Simulation summary

r2SCAN+rVV10 run on bare Ru(0001), reaction HfCl4 → HfCl3* + Cl* at a full inhibitor layer of trichloro(propyl)silane (bound by Si(nPr)Cl3 → SiC3H7Cl* + 2 Cl*; 1.3 per nm²), 1.57 nm² cell (remark: not checked against measurements; a higher saddle may lie on the way; the inhibitors move aside, over an unknown barrier) finished: ETS − E(separated reactants) = -2.11 eV, activation barrier from the adsorbed state = 0.30 eV, change in transition-state energy due to the inhibitor (inhibited − uninhibited, most favorable site on each) = 0.71 eV
rev-vdW-DF2//r2SCAN+rVV10 run on amorphous Si3N4 with surface densities of 4.3 NH2 and 4.3 NH per nm², reaction [C11H19O2]* + Mo(CO)6 → [C11H19O2]Mo(CO)5* + CO at a full inhibitor layer of 2,2,6,6-tetramethyl-3,5-heptanedione (enol) (bound by Hthd + NH2* → C11H19O2* + NH3; 1.7 per nm²), surface cell area 1.16 nm² (remark: not checked against measurements; its edge-sharing tetrahedra may be unusually reactive; one patch of a glass that a learned potential made; the slab has a lower form) finished: ETS − E(separated reactants) = 1.66 eV, activation barrier from the adsorbed state = 2.01 eV, ΔE_rxn (separated reactants → adsorbed products) = 1.26 eV, ΔE_rxn (separated reactants → separated products) = 1.28 eV
rev-vdW-DF2//r2SCAN+rVV10 run on bare W(110), reaction HfCp(OMe)3 → C8H13HfO3* + H* (by C-H scission; HfCp(OMe)3 = (cyclopentadienyl)trimethoxohafnium) at a full inhibitor layer of (dimethylamino)trimethylsilane (bound by SiMe3(NMe2) → SiC5H14N* + ½ H2; 2.0 per nm²), less one molecule per cell,, 1.48 nm² cell (remark: not checked against measurements) finished: ETS − E(separated reactants) = -1.89 eV, activation barrier from the adsorbed state = 0.81 eV, change in transition-state energy due to the inhibitor (inhibited − uninhibited, most favorable site on each) = 0.78 eV
rev-vdW-DF2 on r2SCAN+rVV10 geometries run on non-crystalline HfSiO4, reaction Hf-O + NH3 → Hf-NH2 + H-O of one molecule with one Hf-O bond, one scissile bond of 1.93 Å selected for a low-lying transition state, with 6 O around the target Hf and 2 Hf around the leaving O, whose other bond is at 144° to it (remark: barely checked against measurements; a learned potential made the glass; other bonds change too; probably about 0.2 eV too low, to judge by coupled cluster on molecules; the search is unsure in glasses with a metal; the attacked bond doesn't fully break) finished: transition-state energy relative to the gas-phase molecule and pristine glass = -0.14 eV
HSE06-D3(BJ)//r2SCAN+rVV10 run on amorphous SiO2 with 4.1 OH/nm², reaction O-H* + Ru(EtCp)2 → O-Ru(EtCp)* + EtCpH (Ru(EtCp)2 = bis(ethylcyclopentadienyl)ruthenium) at a full inhibitor layer of benzotriazole (bound by benzotriazole + OH* → C6H4N3* + H2O; 2.1 per nm²), less one molecule per cell,, surface cell area 1.45 nm² (remark: not checked against measurements; one patch of a glass that a learned potential made; the reference layer relaxed to a lower form; the slab has a lower form) finished: ETS − E(separated reactants) = 0.93 eV, activation barrier from the adsorbed state = 1.87 eV, ΔE_rxn (separated reactants → adsorbed products) = 0.42 eV, ΔE_rxn (separated reactants → separated products) = 1.62 eV
ωB97M-V//r2SCAN+rVV10 run on amorphous HfO2 with 6.7 OH/nm², reaction [C5H7O2]* + Ru(tmm)(CO)3 → [C5H7O2]Ru(tmm)(CO)2* + CO (Ru(tmm)(CO)3 = tricarbonyl(trimethylenemethane)ruthenium) at a full inhibitor layer of acetylacetone (enol) (bound by Hacac + OH* → C5H7O2* + H2O; 3.3 per nm²), less one molecule per cell,, surface cell area 1.19 nm² (remark: not checked against measurements; an unconfirmed saddle; one patch of a glass that a learned potential made) finished: ETS − E(separated reactants) = 1.48 eV, activation barrier from the adsorbed state = 2.06 eV
ωB97M-V//r2SCAN+rVV10 run on amorphous Al2O3 with 7.2 OH/nm², reaction SiH3(nBu) → SiH2(nBu)* + H* (SiH3(nBu) = butylsilane), surface cell area 1.11 nm² (remark: r2SCAN+rVV10 missed its lab check on barriers; one patch of a glass that a learned potential made; the slab has a lower form) finished: ETS − E(separated reactants) = 0.08 eV
rev-vdW-DF2//r2SCAN+rVV10 run on clean TiN(100) surface, reaction RuO4 → RuO3* + O* at a full inhibitor layer of pyridine (bound by pyridine → C5H4N* + ½ H2; 4.5 per nm²), less one molecule per cell,, surface cell area 1.78 nm² (remark: not checked against measurements; its electronic state is in doubt) finished: ETS − E(separated reactants) = -4.20 eV, activation barrier from the adsorbed state = 0.40 eV, change in transition-state energy due to the inhibitor (inhibited − uninhibited, most favorable site on each) = 1.41 eV, ΔE_rxn (separated reactants → adsorbed products) = -4.45 eV
ωB97M-V//r2SCAN+rVV10 run on amorphous TiO2 with 4.1 OH/nm², reaction C2H3O2* + H2O → AcOH + OH* at a full inhibitor layer of acetic acid (bound by AcOH + OH* → C2H3O2* + H2O; 4.1 per nm²), surface cell area 1.46 nm² (remark: r2SCAN+rVV10 missed its lab check on layers' densities and losses; one patch of a glass that a learned potential made) finished: ETS − E(separated reactants) = -0.53 eV, ΔE_rxn (separated reactants → adsorbed products) = -0.66 eV, ΔE_rxn (separated reactants → separated products) = 0.66 eV, gaseous product desorption energy = 1.32 eV
r2SCAN on r2SCAN+rVV10 geometries run on hydrogenated amorphous SiCN with 39 atomic percent hydrogen (simulated as Si36N22C28H54), reaction Si-H + H2O → Si-OH + H2 of one molecule with one Si-H bond, at one Si–H bond of length 1.49 Å chosen for a low saddle-point energy, with nearest neighbours 1 H, 2 N and 1 C for the attacked atom and 1 Si for the leaving atom (remark: barely checked against measurements; the glass is a bond-switching model; other bonds change too; probably about 0.2 eV too low, to judge by coupled cluster on molecules) finished: transition-state energy relative to the gas-phase molecule and pristine glass = 1.30 eV, activation energy Ea from the lowest-energy pre-reaction state at the bond = 1.56 eV
optB88-vdW//r2SCAN+rVV10 run on clean molybdenum (110) surface, reaction Mo(PhEt)2 → C16H19Mo* + H* (by C-H scission; Mo(PhEt)2 = bis(ethylbenzene)molybdenum) at a full inhibitor layer of acetylacetone (enol) (bound by Hacac → C5H7O2* + ½ H2; 3.3 per nm²), less one molecule per cell,, surface cell area 1.54 nm² (remark: not checked against measurements) finished: ETS − E(separated reactants) = -0.03 eV, activation barrier from the adsorbed state = 1.08 eV, change in transition-state energy due to the inhibitor (inhibited − uninhibited, most favorable site on each) = 2.83 eV, ΔE_rxn (separated reactants → adsorbed products) = -1.25 eV
rev-vdW-DF2//r2SCAN+rVV10 run on hydroxylated m-ZrO2(-111) with 4.5 bridging OH/nm², reaction Ru(tmm)(CO)3 → Ru(tmm)(CO)2* + CO (Ru(tmm)(CO)3 = tricarbonyl(trimethylenemethane)ruthenium) at a full inhibitor layer of trimethoxy(propyl)silane (bound by Si(nPr)(OMe)3 + H* → SiC5H13O2* + CH4O; 2.3 per nm²), surface cell area 1.33 nm² (remark: not checked against measurements; from a constrained structure, not a true saddle) finished: ETS − E(separated reactants) = 5.23 eV, activation barrier from the adsorbed state = 5.62 eV, change in transition-state energy due to the inhibitor (inhibited − uninhibited, most favorable site on each) = 4.31 eV